DFT results

Task: estimate the DFT-r2SCAN result for Ta4GeSi7 in P3212.
Answer: intraband plasma frequency for a-axis polarisation 2.88 eV, ħω_p,b 2.88 eV and plasma frequency along the c axis 3.88 eV

Q: What does DFT-r2SCAN give for Si2CTe in P-421m?
A: The volume per atom is 19.9 A^3/atom.

When HgIn2Te4 (phase not stated) is measured, the band gap is 0.86 eV (298 K).
Task: estimate the r²SCAN+rVV10 result for HgIn2Te4 in R3.
Answer: calculated E_gap 1.19 eV

Q: What does DFT-r2SCAN give for Li2MgNb4Ru4Ge4 in P-42m (temperature: 300)?
A: The κL along the highest-κ direction at room temperature (r2SCAN, BTE) is 14.09 W/mK, the directionally averaged lattice thermal conductivity κl at room temperature for a monoisotopic composition (Peierls–Boltzmann equation, r2SCAN) is 13.95 W/mK, the proportion of heat-carrying phonon scattering due to four-phonon interactions in an r2SCAN BTE calculation at room temperature is 4.1 %, the mean free path above which phonons carry half of the heat at room temperature (Boltzmann transport, r²SCAN) is 47.8 nm, the κL along a at room temperature (BTE, r2SCAN) is 12.66 W/mK and the BTE-calculated b-direction phonon thermal conductivity κph at room temperature in r2SCAN is 12.66 W/mK.

Task: estimate the DFT-r2SCAN result for YIrH6 in R-3m.
Answer: calculated E_gap 2.36 eV

Task: estimate the DFT-r2SCAN result for the (112) facet of ZnBi2 in P41212 (remark: perhaps lowered by a distortion).
Answer: surface energy γ 0.34 J/m^2

Task: estimate the DFT-HSE06 result for PbGa2Te4 in I422.
Answer: calculated direct band gap 1.66 eV

Task: estimate the DFT-r2SCAN result for Cu2GaBS4 in I-4.
Answer: volume per atom 16.2 A^3/atom